First-principles data

Crystal; System; Functional; Mg-N bond length of the newly formed bond in the product [Å]; C-Ga bond length of the newly formed bond in the product [Å]
clean GaN(10-10); "reaction Mg(C5H5)2(g) → MgC5H5* + C5H5* (dissociative adsorption; MgC5H5 goes to the N atom and C5H5 to the Ga atom) at two top atoms that face each other across a trough (bare Ga and bare N), 1.32 nm² cell"; r²SCAN+rVV10; 2.05; 2.26